cubic AlRh (Pm-3m), bound He–vacancy pair, with the vacancy on the Rh site,, He coordinated by 8 Al and 6 Rh, vacancy formation energy included, He referenced to He gas and removed Rh to elemental Rh / PBEsol on rescaled r²SCAN geometries (remark: not checked against measurements) / solution energy (without zero-point energy) 3.29 eV / solution energy (with zero-point energy from r2SCAN) 3.39 eV
La/V co-substituted Pca2₁ HfO2 (La on 6.25% of cation sites, V on 6.25% of cation sites), fully relaxed, one Hf28La2V2O64 SQS, uniform switching through the tetragonal P4_2/nmc structure / r²SCAN+rVV10 (remark: this method missed its lab check; the tetragonal structure is distorted; real films switch at far lower fields) / intrinsic coercive field from the path's steepest slope (forward) 9.4 MV/cm / intrinsic coercive field from the path's steepest slope (backward) 11.3 MV/cm
surface reaction MoF5_ad → MoF4_ad + F_ad on Si-terminated MoSi2(112) (tetragonal phase) in the presence of 6.5 coadsorbed Cl per nm², supercell area of 1.24 nm² / RPBE//rev-vdW-DF2 (remark: the surface itself rearranges; the layer rearranges into a higher form than its reference, and a lower one may exist; may include a further rebuilding of the surface; it binds differently on the clean surface) / energy of the transition state less that on the clean surface, both relative to the gas 2.82 eV
gas-phase abstraction Ru(CH3)Cp(CO)2 + O → Ru(CH2)Cp(CO)2 + OH / transition-state theory with Eckart tunneling on ωB97M-V//ωB97X-D3(BJ) (remark: not checked against measurements; one step's saddle wasn't found in DFT) / log10 of the rate constant in cm³ molecule⁻¹ s⁻¹ (100 °C, high-pressure limit) -11.7 / log10 of the rate constant in cm³ molecule⁻¹ s⁻¹ (200 °C, high-pressure limit) -11.7 / log10 of the rate constant in cm³ molecule⁻¹ s⁻¹ (300 °C, high-pressure limit) -11.8 / log10 of the rate constant in cm³ molecule⁻¹ s⁻¹ (400 °C, high-pressure limit) -11.8